- Cs6TeSe5 (P31m): N12-SX onset of strong absorption (10 per μm) 4.261 eV, reflectance at 589 nm 10.62 %, refractive index at 589 nm 1.966, extinction coefficient at 589 nm 0.002, refractive index at 193 nm 1.495, extinction coefficient at 193 nm 1.412
- LiSeAsS (Pm): revPBE0 onset of strong absorption (10 per μm) 1.083 eV, refractive index at 589 nm 4.340, refractive index at 193 nm 1.935, extinction coefficient at 193 nm 1.769
- LiBS2 (I-42d): HSE06 onset of strong absorption (10 per μm) 5.428 eV, reflectance at 589 nm 16.18 %, refractive index at 589 nm 2.346, extinction coefficient at 589 nm 0.000, refractive index at 193 nm 3.540, extinction coefficient at 193 nm 1.462
- MgCu2SnS4 (P-42m): r2SCAN onset of strong absorption (10 per μm) 1.597 eV, reflectance at 589 nm 22.22 %, refractive index at 589 nm 2.612, extinction coefficient at 589 nm 0.620, refractive index at 193 nm 2.355, extinction coefficient at 193 nm 1.259
- AgCuCdSnS4 (I-4): SG4 onset of strong absorption (10 per μm) 1.301 eV, reflectance at 589 nm 21.09 %, refractive index at 589 nm 2.409, extinction coefficient at 589 nm 0.768, refractive index at 193 nm 2.099, extinction coefficient at 193 nm 1.829
- ordered Sc0.5In0.5N (Cmmm), superlattice period 1 + 1: SCAN onset of strong absorption (10 per μm) 3.400 eV, reflectance at 589 nm 20.14 %, refractive index at 589 nm 2.628, extinction coefficient at 589 nm 0.000, refractive index at 193 nm 2.063, extinction coefficient at 193 nm 2.096
- MgZnC (P4/nmm), 1 + 1 superlattice: B3LYP onset of strong absorption (10 per μm) 3.281 eV, reflectance at 589 nm 26.94 %, refractive index at 589 nm 3.158, extinction coefficient at 589 nm 0.040, refractive index at 193 nm 2.354, extinction coefficient at 193 nm 1.806
- K6OSeS (P-3m1), superlattice period 2 + 2: r2SCAN onset of strong absorption (10 per μm) 3.347 eV, reflectance at 589 nm 11.36 %, refractive index at 589 nm 2.017, extinction coefficient at 589 nm 0.001, refractive index at 193 nm 1.552, extinction coefficient at 193 nm 1.575
- copper scandium aluminum oxide Cu2ScAlO4 (R-3m), superlattice period 1 + 1: DSH (remark: doubtful: differences from other cells or methods may come from unequal k-meshes, smearings or other settings) onset of strong absorption (10 per μm) 4.766 eV, reflectance at 589 nm 12.29 %, refractive index at 589 nm 2.080, refractive index at 193 nm 2.454, extinction coefficient at 193 nm 1.659
- alpha-PbO2-type SnO2 (Pbcn): PBEsol onset of strong absorption (10 per μm) 3.409 eV, extinction coefficient at 589 nm 0.163, refractive index at 193 nm 2.244; vs measured: SnO2 (rutile, P42/mnm): refractive index 2 (approximate)
- YSeS (Pmmm), superlattice period 1 + 1: r2SCAN onset of strong absorption (10 per μm) 3.180 eV, reflectance at 589 nm 24.77 %, refractive index at 589 nm 2.977, extinction coefficient at 589 nm 0.115, refractive index at 193 nm 2.051, extinction coefficient at 193 nm 1.858
- Pb2H2O2ClBr (P3m1): TASK onset of strong absorption (10 per μm) 5.231 eV, reflectance at 589 nm 10.45 %, refractive index at 589 nm 1.956, extinction coefficient at 589 nm 0.000, refractive index at 193 nm 2.300, extinction coefficient at 193 nm 0.952
- magnesium zinc arsenide Mg2ZnAs2 (P3m1): LDA onset of strong absorption (10 per μm) 1.667 eV, reflectance at 589 nm 44.14 %, refractive index at 589 nm 4.622, extinction coefficient at 589 nm 1.221, refractive index at 193 nm 0.891, extinction coefficient at 193 nm 2.415
- Cu2GeSSe2 (Cmc2_1): PBEsol+D3(BJ) onset of strong absorption (10 per μm) 0.959 eV, reflectance at 589 nm 35.51 %, refractive index at 589 nm 3.166, extinction coefficient at 589 nm 1.510, refractive index at 193 nm 2.256, extinction coefficient at 193 nm 1.825
- Mg3ZnSe2S2 (Cmm2), superlattice period 1 + 1: PBEsol onset of strong absorption (10 per μm) 3.534 eV, reflectance at 589 nm 18.59 %, refractive index at 589 nm 2.516, extinction coefficient at 589 nm 0.001, refractive index at 193 nm 2.260, extinction coefficient at 193 nm 1.663
- SrSiO3 (Pm-3m): BEEF-vdW onset of strong absorption (10 per μm) 6.580 eV, reflectance at 589 nm 11.33 %, refractive index at 589 nm 2.015, extinction coefficient at 589 nm 0.000, refractive index at 193 nm 2.306, extinction coefficient at 193 nm 0.143; vs measured: SrSiO3 (monoclinic): refractive index 1.637 (at 589 nm, larger of two listed indices)